Simulation summary

SiCl4 adsorbed on β-Si3N4(10-10) with 4.5 NH2 and 4.5 NH per nm², coverage 0.76 per nm², intact; r2SCAN+rVV10; minimum Si-N distance between adsorbate Si and surface N: 1.93 Å; largest Δr(Si–Cl) upon adsorption: 0.253 Å
SiH2(NHtBu)2 adsorbed on bare TiN(100), coverage 0.56 per nm², intact; vdW-DF2; minimum Si-N distance between adsorbate Si and surface N: 1.77 Å